Within r²SCAN, TaNbO5 (P2/m) (+2.4% biaxial strain in the (001) plane) is found to have a lattice parameter along the a axis of 5.713 Å, a b-axis length of 3.643 Å, a cell parameter along the c axis of 12.12 Å, a calculated density of 4.659 g/cm3, a ⟨d$_{NN}$⟩ of 1.858 Å and a distance from oxygen to the furthest atom in its first coordination sphere of 1.934 Å.